DFT results

1. orthorhombic Sr₂AcTaN₄ (Pmn2₁): r²SCAN Ac 6d PDOS per atom integrated over occupied states 1.7, centroid of the occupied Ac 6d PDOS (E_VBM = 0) -2.26 eV, Ac 5f PDOS per atom integrated over occupied states 0.4, centroid of the occupied Ac 5f PDOS (E_VBM = 0) -1.67 eV, Ta 5d PDOS per atom integrated over occupied states 3.1, centroid of the occupied Ta 5d PDOS (E_VBM = 0) -2.52 eV
2. Cs3In3(PO4)4 (C2/c): r²SCAN Cs 5p PDOS per atom integrated over occupied states 5.9, centroid of the occupied Cs 5p PDOS (E_VBM = 0) -6.18 eV, In 5s PDOS per atom integrated over occupied states 0.5, centroid of the occupied In 5s PDOS (E_VBM = 0) -6.14 eV, In 5p PDOS per atom integrated over occupied states 0.8, centroid of the occupied In 5p PDOS (E_VBM = 0) -4.62 eV
3. hexagonal TbHSe (P6̄m2): r²SCAN Tb 5d PDOS per atom integrated over occupied states 2.0, H 1s PDOS per atom integrated over occupied states 1.2, centroid of the occupied H 1s PDOS (E_VBM = 0) -3.23 eV, Se 4p PDOS per atom integrated over occupied states 4.6, centroid of the occupied Se 4p PDOS (E_VBM = 0) -2.47 eV
4. monoclinic Ba₃Mg₄Ag₂ (C2/m): r²SCAN Ba 5p PDOS per atom integrated over occupied states 6.0, mean energy of the filled barium 5p states measured from the Fermi level -14.27 eV, Ag 4d PDOS per atom integrated over occupied states 9.9, mean energy of the filled silver 4d states measured from the Fermi level -5.02 eV
5. KCaBiF6 (P-6): r²SCAN K 3p PDOS per atom integrated over occupied states 6.0, centroid of the occupied K 3p PDOS (E_VBM = 0) -10.15 eV, Bi 6s PDOS per atom integrated over occupied states 1.9, centroid of the occupied Bi 6s PDOS (E_VBM = 0) -6.89 eV, Bi 6p PDOS per atom integrated over occupied states 1.0, centroid of the occupied Bi 6p PDOS (E_VBM = 0) -3.66 eV
6. monoclinic Ni₂Cu₈Au (C2/m): r²SCAN Ni 3d PDOS per atom integrated over occupied states 9.0, mean energy of the filled nickel 3d states measured from the Fermi level -1.44 eV, Cu 3d PDOS per atom integrated over occupied states 9.8, mean energy of the filled copper 3d states measured from the Fermi level -2.93 eV, Au 5d PDOS per atom integrated over occupied states 9.7, mean energy of the filled gold 5d states measured from the Fermi level -5.29 eV
7. hexagonal HfPtZn (P6̄2m): r²SCAN Hf 5d PDOS per atom integrated over occupied states 3.2, mean energy of the filled hafnium 5d states measured from the Fermi level -2.82 eV, Pt 5d PDOS per atom integrated over occupied states 9.0, mean energy of the filled platinum 5d states measured from the Fermi level -4.07 eV, Zn 3d PDOS per atom integrated over occupied states 9.9, mean energy of the filled zinc 3d states measured from the Fermi level -7.35 eV
8. Cs2MnO4 (Pnma): r2SCAN+U Cs 5p PDOS per atom integrated over occupied states 5.9, centroid of the occupied Cs 5p PDOS (E_VBM = 0) -7.61 eV, Mn 3d PDOS per atom integrated over occupied states 4.8, centroid of the occupied Mn 3d PDOS (E_VBM = 0) -5.05 eV, O 2p PDOS per atom integrated over occupied states 4.8, centroid of the occupied O 2p PDOS (E_VBM = 0) -3.21 eV
9. monoclinic Ni₂FeSe₄ (C2/m): r²SCAN Ni 3d PDOS per atom integrated over occupied states 8.6, mean energy of the filled nickel 3d states measured from the Fermi level -2.58 eV, Fe 3d PDOS per atom integrated over occupied states 6.4, mean energy of the filled iron 3d states measured from the Fermi level -3.72 eV, Se 4p PDOS per atom integrated over occupied states 4.6, mean energy of the filled selenium 4p states measured from the Fermi level -3.72 eV
10. monoclinic Sc₂Al₃Si₂ (C2/m): r²SCAN Sc 3d PDOS per atom integrated over occupied states 2.1, mean energy of the filled scandium 3d states measured from the Fermi level -2.07 eV, Al 3p PDOS per atom integrated over occupied states 2.2, mean energy of the filled aluminum 3p states measured from the Fermi level -4.09 eV, Si 3p PDOS per atom integrated over occupied states 3.1, mean energy of the filled silicon 3p states measured from the Fermi level -3.87 eV
11. SrIr5Zn7 (Imm2): r²SCAN Ir 5d PDOS per atom integrated over occupied states 8.4, mean energy of the filled iridium 5d states measured from the Fermi level -2.74 eV, Zn 3d PDOS per atom integrated over occupied states 10, mean energy of the filled zinc 3d states measured from the Fermi level -7.37 eV
12. tetragonal Sr₃SbSe₄ (I4/mmm): r2SCAN+rVV10 Sb 5s PDOS per atom integrated over occupied states 1.9, mean energy of the filled antimony 5s states measured from the Fermi level -9.29 eV, Sb 5p PDOS per atom integrated over occupied states 2.8, Se 4p PDOS per atom integrated over occupied states 5.1, mean energy of the filled selenium 4p states measured from the Fermi level -3.53 eV
13. rhombohedral Li₃Mn₃RhS₈ (R3̄m): r²SCAN Mn 3d PDOS per atom integrated over occupied states 5.2, mean energy of the filled manganese 3d states measured from the Fermi level -3.60 eV, Rh 4d PDOS per atom integrated over occupied states 7.8, mean energy of the filled rhodium 4d states measured from the Fermi level -2.74 eV, S 3p PDOS per atom integrated over occupied states 4.8, mean energy of the filled sulfur 3p states measured from the Fermi level -3.41 eV
14. monoclinic Y₄Te₃Se₂S₂ (C2/m): r2SCAN+rVV10 Y 4d PDOS per atom integrated over occupied states 1.8, Te 5s PDOS per atom integrated over occupied states 1.8, centroid of the occupied Te 5s PDOS (E_VBM = 0) -10.27 eV, Te 5p PDOS per atom integrated over occupied states 4.4, centroid of the occupied Te 5p PDOS (E_VBM = 0) -1.87 eV, Se 4p PDOS per atom integrated over occupied states 4.7
15. orthorhombic V₁₂CuGe₃ (Pmmm): r²SCAN Ge 4p PDOS per atom integrated over occupied states 3.3, mean energy of the filled germanium 4p states measured from the Fermi level -3.72 eV
16. TiMn2As4 (C2/m): r²SCAN As 4p PDOS per atom integrated over occupied states 3.7, mean energy of the filled arsenic 4p states measured from the Fermi level -3.16 eV
17. trigonal Rb₃U₂PuO₉ (P3m1): r2SCAN+U Pu 6d PDOS per atom integrated over occupied states 1.4, centroid of the occupied Pu 6d PDOS (E_VBM = 0) -3.43 eV, Pu 5f PDOS per atom integrated over occupied states 4.8, centroid of the occupied Pu 5f PDOS (E_VBM = 0) -1.55 eV, O 2p PDOS per atom integrated over occupied states 4.7, centroid of the occupied O 2p PDOS (E_VBM = 0) -2.66 eV
18. tetragonal La₂FeIr₄P₃ (P4̄m2): r²SCAN Ir 5d PDOS per atom integrated over occupied states 7.9, mean energy of the filled iridium 5d states measured from the Fermi level -3.66 eV, P 3p PDOS per atom integrated over occupied states 3.5, mean energy of the filled phosphorus 3p states measured from the Fermi level -5.32 eV
19. trigonal BaMgCdCl₆ (P3̄1c): r2SCAN+rVV10 Ba 5p PDOS per atom integrated over occupied states 6.0, centroid of the occupied Ba 5p PDOS (E_VBM = 0) -10.53 eV, Cd 4d PDOS per atom integrated over occupied states 10, centroid of the occupied Cd 4d PDOS (E_VBM = 0) -6.21 eV, Cl 3p PDOS per atom integrated over occupied states 5.8, centroid of the occupied Cl 3p PDOS (E_VBM = 0) -1.19 eV
20. hexagonal SmRu₂ (P6₃/mmc): r²SCAN Sm 5d PDOS per atom integrated over occupied states 2.2, mean energy of the filled samarium 5d states measured from the Fermi level -2.34 eV, Ru 4d PDOS per atom integrated over occupied states 7.2, mean energy of the filled ruthenium 4d states measured from the Fermi level -2.38 eV
21. orthorhombic TiAgIn (Cmcm): r²SCAN Ti 3d PDOS per atom integrated over occupied states 2.9, mean energy of the filled titanium 3d states measured from the Fermi level -1.36 eV, Ag 4d PDOS per atom integrated over occupied states 9.8, mean energy of the filled silver 4d states measured from the Fermi level -5.49 eV, In 5s PDOS per atom integrated over occupied states 1.2, mean energy of the filled indium 5s states measured from the Fermi level -6.36 eV
22. La2Ir3ZnSb4 (P-4m2): r²SCAN Zn 3d PDOS per atom integrated over occupied states 10, mean energy of the filled zinc 3d states measured from the Fermi level -7.98 eV, Sb 5s PDOS per atom integrated over occupied states 1.5, mean energy of the filled antimony 5s states measured from the Fermi level -10.37 eV, Sb 5p PDOS per atom integrated over occupied states 3.4, mean energy of the filled antimony 5p states measured from the Fermi level -4.13 eV
23. YRhGa3Ge (I4mm): r²SCAN Y 4d PDOS per atom integrated over occupied states 2.2, mean energy of the filled yttrium 4d states measured from the Fermi level -2.95 eV, Rh 4d PDOS per atom integrated over occupied states 8.4, mean energy of the filled rhodium 4d states measured from the Fermi level -3.17 eV, Ga 4s PDOS per atom integrated over occupied states 1.1, mean energy of the filled gallium 4s states measured from the Fermi level -6.78 eV
24. tetragonal Sr₂Cu₄InGe₃ (P4̄m2): r²SCAN Cu 3d PDOS per atom integrated over occupied states 9.7, mean energy of the filled copper 3d states measured from the Fermi level -3.20 eV, In 5s PDOS per atom integrated over occupied states 1.3, mean energy of the filled indium 5s states measured from the Fermi level -5.60 eV, In 5p PDOS per atom integrated over occupied states 2.4, mean energy of the filled indium 5p states measured from the Fermi level -3.01 eV